Calculated properties

We ran PBEsol on germanium (Ge) (pressure: 3 GPa) and found that its a is 5.597 Å, its D<sub>calc</sub> is 5.504 g/cm3, its average distance from each atom to its closest neighbor is 2.423 Å, its distance from germanium to the closest atom in its first coordination shell is 2.423 Å, its distance from Ge to its farthest first-shell neighbor is 2.423 Å and its volume change is -3.967 %. Experiment gives Ge (Fd-3m) at ambient pressure a density of 5.36 g/cm³ (298 K). Experiment gives Ge (diamond, Fd-3m) at ambient pressure a = 5.658 Å (table headed low temperature). When GeSi3 (space group Fmm2) (+1% uniaxial strain along [100]) is calculated with r²SCAN, the a is 3.917 Å, the b is 9.423 Å, the c is 9.527 Å, the D<sub>calc</sub> is 2.963 g/cm3, the average distance from each atom to its closest neighbor is 2.369 Å and the distance from germanium to the closest atom in its first coordination shell is 2.390 Å. We ran PBEsol on copper (Cu) and found that its a is 3.564 Å, its D<sub>calc</sub> is 9.322 g/cm3, its average distance from each atom to its closest neighbor is 2.520 Å, its distance from copper to the closest atom in its first coordination shell is 2.520 Å and its distance from Cu to its farthest first-shell neighbor is 2.520 Å. As measured, it has a = 3.615 Å (fcc) and a density of 8.95 g/cm³ (300 K). We ran r²SCAN on alpha-GeTe (space group R3m) (-0.75% biaxial strain in the (0001) plane) and found that its a is 4.155 Å, its c is 11.11 Å, its D<sub>calc</sub> is 6.001 g/cm3, its average distance from each atom to its closest neighbor is 2.805 Å, its distance from germanium to the closest atom in its first coordination shell is 2.805 Å and its distance from Ge to its farthest first-shell neighbor is 3.290 Å. In experiments on unstrained GeTe (rhombohedral, R3m), a = 4.164, c = 10.69 Å (298 K, hexagonal axes) and the density is 6.18 g/cm³ (300 K). When tetragonal ordered Sc<sub>0.25</sub>Ga<sub>0.25</sub>Al<sub>0.5</sub>N (space group P4mm) is calculated with PBEsol, the a is 2.998 Å, the c is 8.358 Å, the D<sub>calc</sub> is 4.967 g/cm3 and the average distance from each atom to its closest neighbor is 2.014 Å. When rock-salt SnTe (space group Fm-3m) is calculated with PBEsol, the a is 6.279 Å, the D<sub>calc</sub> is 6.607 g/cm3, the average distance from each atom to its closest neighbor is 3.140 Å and the mean Te–neighbor distance (6 nearest neighbors) is 3.140 Å. Experiment gives it a = 6.298 Å (cubic) and a density of 6.445 g/cm³ (single crystal, 300 K). When hexagonal ordered Mg<sub>0.5</sub>Zn<sub>0.5</sub>O (space group P-6m2) (under biaxial strain of -1% in the (0001) plane) is calculated with PBEsol, the a is 3.437 Å, the c is 4.322 Å, the D<sub>calc</sub> is 4.571 g/cm3, the average distance from each atom to its closest neighbor is 1.984 Å, the distance from magnesium to the closest atom in its first coordination shell is 1.984 Å and the distance from Mg to its farthest first-shell neighbor is 2.161 Å. When tetragonal ditantalum silicide (Ta<sub>2</sub>Si) (space group I4/mcm) is calculated with PBEsol, the a is 6.137 Å, the c is 5.039 Å, the D<sub>calc</sub> is 13.65 g/cm3, the average distance from each atom to its closest neighbor is 2.586 Å, the distance from tantalum to the closest atom in its first coordination shell is 2.620 Å and the distance from Ta to its farthest first-shell neighbor is 3.249 Å. Measurements on it find a = 6.1 Å (tetragonal) and a density of 13.54 g/cm³ (tetragonal, X-ray density).